Computed values

Crystal; Symmetry; Method; Remark; Result
Bi2RuO6; No. 136; DFT-r2SCAN; may be too low, without LO-TO splitting; phonon cutoff frequency 649 1/cm
A15 V3Au; -; DFT-r2SCAN; -; "phonon cutoff frequency 284 1/cm; average phonon frequency ⟨ω⟩ 179 1/cm; Debye characteristic temperature from the first moment of the phonon spectrum 344 K; maximum phonon gap width Δω_max 18 1/cm; vibrational energy at 0 K 33.4 meV atom⁻¹; specific heat cv at 298 K 0.266 kJ/(kg K)"
Nb5Si3 (pentaniobium trisilicide); No. 140; DFT-r2SCAN; -; "phonon cutoff frequency 478 1/cm; average phonon frequency ⟨ω⟩ 253 1/cm; Debye characteristic temperature from the first moment of the phonon spectrum 486 K; maximum phonon gap width Δω_max 41 1/cm; vibrational energy at 0 K 47.1 meV atom⁻¹; specific heat cv at 298 K 0.317 kJ/(kg K)"
NaErSe2; No. 166; DFT-r2SCAN; -; "phonon cutoff frequency 223 1/cm; highest longitudinal-optic mode frequency at the Brillouin zone centre 223 1/cm; average phonon frequency ⟨ω⟩ 130 1/cm; Debye characteristic temperature from the first moment of the phonon spectrum 249 K; maximum phonon gap width Δω_max 0 1/cm; vibrational energy at 0 K 24.2 meV atom⁻¹"
BaGdCl5; C2/c; r²SCAN+rVV10; -; "phonon cutoff frequency 286 1/cm; highest longitudinal-optic mode frequency at the Brillouin zone centre 284 1/cm; average phonon frequency ⟨ω⟩ 147 1/cm; Debye characteristic temperature from the first moment of the phonon spectrum 282 K; maximum phonon gap width Δω_max 0 1/cm; vibrational energy at 0 K 27.3 meV atom⁻¹"
CsCoCl3·2H2O; No. 54; r²SCAN+U; -; "phonon cutoff frequency 3556 1/cm; highest longitudinal-optic mode frequency at the Brillouin zone centre 3556 1/cm; average phonon frequency ⟨ω⟩ 738 1/cm; Debye characteristic temperature from the first moment of the phonon spectrum 1416 K; maximum phonon gap width Δω_max 1783 1/cm; vibrational energy at 0 K 137.3 meV atom⁻¹"
orthorhombic copper germanium selenide; No. 44; DFT-r2SCAN; may be too low, without LO-TO splitting; phonon cutoff frequency 278 1/cm
pentlandite-type Co8RhS8; -; DFT-r2SCAN; -; "phonon cutoff frequency 475 1/cm; average phonon frequency ⟨ω⟩ 281 1/cm; Debye characteristic temperature from the first moment of the phonon spectrum 540 K; maximum phonon gap width Δω_max 30 1/cm; vibrational energy at 0 K 52.3 meV atom⁻¹; specific heat cv at 298 K 0.432 kJ/(kg K)"